PBEsol gives orthorhombic ScNb$_2$Mo (space group Immm) a volume of 17.8 Å³/atom. r²SCAN predicts that cubic ScRhCuMg (space group F$\bar{4}$3m) has a volume of 15.9 Å³/atom. MS2 gives CsAlSeS (space group Ama2) (-0.5% uniaxial strain along [001]) a volume of 36.4 Å³/atom. HSE06 gives SrCa3Cd2O6 (space group C2) a volume of 14.0 Å³/atom.